formula & symmetry & case & functional & remark & result \\
\hline
cubic CdLi$_{3}$ & Fm-3m, no. 225 & - & DFT-PBEsol & - & average volume per atom 17.7 Å^3/atom \\
orthorhombic AuPTeI & Pmc2$_{1}$, no. 26 & - & DFT-r2SCAN & doubtful: it includes the strain energy of another functional's geometry & formation enthalpy -0.01 eV atom⁻¹ \\
triclinic Bi$_{2}$Sb$_{4}$Se$_{2}$Te$_{7}$ & P1, no. 1 & - & PW91 & - & computed width of the largest electronic gap close to E$_{F}$ 0.238 eV; computed electronic gap between occupied and empty levels 0.238 eV \\
rhombohedral ordered K$_{0.5}$Na$_{0.5}$I & R-3m, no. 166 & neutral antisite K on the Na sublattice (KNa), 28-atom cell, from the pure elements & DFT (LDA) & doubtful: it includes the strain energy of another functional's geometry & formation energy -0.53 eV \\
monoclinic MoWS$_{2}$Te$_{2}$ & Cm, no. 8 & nanosheet, 1 layer & r2SCAN+rVV10 & - & IP 5.24 eV \\
monoclinic ordered Hf$_{0.5}$Zr$_{0.5}$S$_{2}$ & C2/m, no. 12 & nanosheet, 3 layers & DFT-HSE06 & - & computed E$_{g}$^dir 1.955 eV \\
rhombohedral AlBN$_{2}$ & R3m, no. 160 & (11-20) facet, 7.1 Å film & DFT-PBEsol & - & computed E$_{g}$^dir 2.249 eV \\
hexagonal Sc$_{5}$Lu$_{3}$Te & P-62m, no. 189 & - & DFT-PBE & - & DOS near E$_{F}$ (about ±0.4 eV) 1.205 states/eV per atom; frequency of the highest optical mode at Γ in the computed cell 217.4 cm^-1; formation energy referenced to the P-62m phases of Lu$_{8}$Te and Sc$_{8}$Te 0.123 meV atom⁻¹ \\